Calculated properties

With LAK on r2SCAN geometries, we obtain for a Ga atom (bonded to 5 O; to 4 O without the defect; 3.51 Å from the defect) at interstitial H (charge -1; as a hydroxyl; nearest metals Zn at 2.3 Å, Zn at 2.6 Å, Zn at 2.6 Å, In at 2.7 Å and Zn at 2.9 Å) in InGaZnO4 quenched into the amorphous state at 3 K ps⁻¹ (remark: such values missed their lab check; a learned potential made the glass; metals trap two of the electrons, and in HSE06 such forms are almost never as stable as charge +1; includes a lasting rearrangement of the glass) a ⁷¹Ga quadrupolar coupling constant C_Q of -8.8 MHz.